First-principles data

Crystal; Case; Theory; Remark; Free-surface segregation energy, ΔE_seg^FS, relative to substitutional solute in bulk Mo, for the lowest-energy site on either fracture surface (negative = segregation favored) [eV]
P-decorated bcc Mo Σ3(110) twist GB; one solute atom per 0.84 nm²; DFT-r2SCAN; not checked against measurements; -2.46